First-principles data

crystal; symmetry; theory; alloy formation enthalpy from the I4/m parent compounds MnNi4 and MnCo4 [meV per atom]; νH; longitudinal sound velocity vl (polycrystalline) [km/s]; polycrystalline shear wave velocity [km/s]; elastic Debye temperature θD [K]
MnCoNi3; Cm; GGA-PBEsol; 15.78; 0.278; 6.008; 3.329; 500.5